With HSE06, we obtain for ThCeN₃H (P3m1) a calculated energy gap of 2.23 eV.